| Formula | Space group | System | expt. | Method | Calculated minimum direct band gap [eV] |
|---|---|---|---|---|---|
| Ag2CaCl4 | C2/m | - | - | GW (G₀W₀@r2SCAN) | 4.535 |
| zinc-blende CdSe | F-43m | +3% uniaxial strain along [111] | unstrained CdSe (sphalerite, F-43m): band gap = 1.7 eV (300 K, direct) | r2SCAN | 0.922 |